Computed values

## Al5P2As3 (space group C2), (100) surface, 17.7 Å film
HISS+SOC results
EA: 4.5 eV

## Bi3Sb3S2Te7 (space group No. 1), two-dimensional structure, 1 layer thick
rVV10 results
remark: doubtful
EA: 4.5 eV